Q: What does an optimally tuned hybrid (PBE-based, with a spin-orbit correction) give for NaHg2InO4 (No. 12)?
A: The min. direct gap minus Eg (optimally tuned hybrid DFT) is 0.15 eV.

Task: estimate the r2SCAN+rVV10 result for CaAg2CdCl6 (R-3).
Answer: magnetization M 0.00 Bohr magnetons per atom

Q: What does r2SCAN meta-GGA give for LaAu3TlIn3 (Pmm2)?
A: The ω_max(Γ) without LO-TO splitting is 157 cm^-1, the frequency of the lowest-lying optical mode is 24 cm^-1 and the frequency of La vibrating in phase with its periodic images is 57 cm^-1.

Task: estimate the rev-vdW-DF2 result for Bi4PdSe6 (No. 166).
Answer: ΔEf -0.31 eV/atom